First-principles data

HSE06 on r²SCAN geometries run on amorphous-phase InGaZnO4, O atom (bonded to 1 In, 1 Ga and 1 Zn; to 1 In, 1 Ga and 2 Zn without the defect; 2.60 Å from the defect) at an O vacancy holding two H (charge +2; as one H on metal and a hydroxyl; the missing O was bonded to 1 In, 1 Ga and 1 Zn; nearest metals Zn at 1.9 Å, Ga at 2.0 Å, In at 2.5 Å, Ga at 2.7 Å and Ga at 3.1 Å) (remark: such values missed their lab check; a learned potential made the glass) finished: quadrupole coupling C_Q of ¹⁷O = 5.50 MHz